DFT results

the reaction Ru(chd)(CO)3(g) + 3 O3(g) → Ru(s) + C6H6(g) + 3 CO2(g) + H2(g) + 3 O2(g), chd: 1,3-cyclohexadiene by RPBE//rev-vdW-DF2 (remark: this method missed its lab check, putting depositions too far uphill) -> reaction energy (electronic) -11.46 eV, ΔG_rxn (200 °C, each gas at 1 bar) -14.02 eV, ΔG_rxn (300 °C, each gas at 1 bar) -14.52 eV, ΔG_rxn (400 °C, each gas at 1 bar) -15.01 eV
reaction 2 MoOCl3(g) + 4 HI(g) → Mo(s) + MoO2Cl2(g) + 2 I2(g) + 4 HCl(g) by rev-vdW-DF2 (remark: this method missed its lab check, putting depositions too far uphill) -> reaction energy (electronic) 0.37 eV, ΔG_rxn (200 °C, each gas at 1 bar) 0.26 eV, ΔG_rxn (300 °C, each gas at 1 bar) 0.21 eV, ΔG_rxn (400 °C, each gas at 1 bar) 0.18 eV